Calculated properties

Calculations on Sc2Ga8Al in P4/mmm with r²SCAN yield an abs(CQ) for Al of 2.42 MHz and a position of the highest-frequency peak in the aluminum NQR spectrum of 0.725 MHz.